First-principles data

Crystal & Space group & Case & Theory & Result \\
\hline
CeCsSe4Si & No. 19 & - & HSE & calculated least direct gap 3.23 eV \\
TaO(PO4) & Pnma & (100) surface & r²SCAN & ionization energy 9.06 eV \\
BiGa2S4 (bismuth gallium sulfide) & No. 126 & - & r2SCAN's bands fitted to HSE06's (with spin-orbit coupling) & band gap of the bands used, in HSE06 with spin-orbit coupling 2.40 eV \\
Rb3AlO3 (rubidium aluminum oxide) & No. 12 & - & r²SCAN & volume 19.4 Å³/atom \\